Simulation summary

At the PBE level, WSiGe [P4/mmm] (1 + 1 superlattice) shows a density of 10.83 g/cm³, a mean distance to the nearest neighbour of 2.648 Å, a lattice constant a of 3.286 Å, a lattice constant c of 8.080 Å, a mean distance from Si to its 10 nearest neighbours of 2.681 Å and a mean distance from Ge to its 10 nearest neighbours of 2.699 Å.
According to PBE, lithium tantalum niobium oxide (Li₂TaNbO₆) [R3] (2 + 2 superlattice) has a density of 5.874 g/cm³, a mean distance to the nearest neighbour of 1.940 Å, a lattice constant a of 5.189 Å, a lattice constant c of 27.92 Å, a mean distance from Nb to its 3 nearest neighbours of 1.901 Å and a mean distance from Ta to its 3 nearest neighbours of 1.913 Å.
At the PBE level, Zn₂C₂Co₃Ni₃ [R3̄m] (2 + 2 superlattice) shows a density of 7.992 g/cm³, a mean distance to the nearest neighbour of 2.017 Å, a lattice constant a of 5.309 Å, a lattice constant c of 25.92 Å, a mean distance from Ni to its 2 nearest neighbours of 1.884 Å and a mean distance from Co to its 2 nearest neighbours of 1.866 Å.
According to rev-vdW-DF2, MnSTe [P2/m] has a density of 5.678 g/cm³, a mean distance to the nearest neighbour of 2.430 Å, a lattice constant a of 6.086 Å, a lattice constant b of 3.394 Å, a lattice constant c of 6.100 Å and a β of the conventional cell of 95.10 °.